Compound & Space group & System & Functional & Remark & Result \\
\hline
Ga1 In1 O4 Zn1 & P2/m & point defect Zn$_{\mathrm{Ga}}$, cation-ordered structure, total magnetic moment 2 μB for q = +1 and 1 μB for q = 0, metastable configuration at q = +1 & HISS & - & configuration-coordinate difference ΔQ between the q = +1 and q = 0 equilibrium geometries 3.51 amu^½ Å; maximum atomic displacement between charge states +1 and 0 0.20 Å \\
Q³ α-cristobalite SiO$_2$(101) surface (4.9 SiOH nm⁻²) & - & loss peak (mostly the O-H stretch of OH bonded to Si) in the infrared difference spectrum (after less before, reacting groups only, field normal to the surface, 20 cm-1 line width) of the step Mo(CO)6 → Mo(CO)5* + CO, 1.6 nm² surface cell & r²SCAN+rVV10 & not checked against measurements; the product may have lower forms & magnitude of the negative IR difference peak per cell, as the intensity of one line of equal height 9.1 km/mol \\